DFT results

SnTe2 (tin ditelluride) (space group P63mc), S incorporated on the Te sublattice (STe) (site 1 of 2), 1 out of 16 by r2SCAN+rVV10 -> a-axis length 4.114 Å, length of lattice vector c 12.83 Å, mean dopant-site bond length (CN = 3) 2.677 Å, volumetric strain based on volume per atom -1.413 %
Fe-Pt-Ni compound FePt2Ni (space group P4/mmm), vanadium incorporated on the Pt sublattice, 1 out of 16 by PBEsol (remark: doubtful) -> a-axis length 3.801 Å, length of lattice vector c 3.625 Å, mean dopant-site bond length (CN = 12) 2.608 Å, volumetric strain based on volume per atom -0.796 %
Ta-Cu-Ga compound Ta4CuGa (space group P4/mcc), Nb incorporated on the Ta sublattice (NbTa), 1 out of 16 by r²SCAN -> a-axis length 6.261 Å, length of lattice vector c 5.010 Å, mean dopant-site bond length (CN = 5) 2.690 Å, volumetric strain based on volume per atom 0.090 %
Sc6GeSe2S3 (space group C2/m) by r²SCAN -> a-axis length 6.550 Å, unit cell dimension b 11.35 Å, length of lattice vector c 6.554 Å